First-principles data

Within r²SCAN+rVV10, the reaction Ge-Ge + H2O → Ge-OH + H-Ge of one molecule with one Ge-Ge bond in a-GeSe (at one 2.59 Å bond picked for a low transition state and for a low product, with the attacked Ge bonded to 2 Se and 1 Ge, and the leaving Ge to 3 Se and 1 Ge at angles of 107°, 116° and 122° to the bond, at the transition state) (remark: a learned potential made the glass; the highest of 2 saddles) is found to have a wavenumber of the imaginary mode with the remaining glass immobilised of 67 cm^-1, a distance between the attacked and leaving Ge atoms of 3.54 Å, a Ge···O separation of the attacked centre and the guest molecule's O of 2.20 Å, a distance d(O–H) between the molecule's O and the H being transferred of 0.99 Å and a r(leaving Ge···transferred H) of 3.28 Å.
Within HSE06+D3(BJ)//r²SCAN+rVV10, Al_4/β-Si3N4(10-10) with surface NH2 and NH densities of 4.5 and 4.5 nm⁻², respectively (putative global minimum, unreacted with the surface) (remark: the same calculation in r2SCAN+rVV10 missed its lab check; may include a change of the surface itself) is found to have an E_b = [n E_adatom/slab − E_cluster/slab − (n − 1) E_slab]/n of 1.11 eV, an energy released per atom on forming the adsorbed cluster from free gas-phase atoms (positive if exothermic) of 2.46 eV and a reaction energy for dissociation into adsorbed fragments of 2 and 2 atoms of 2.36 eV.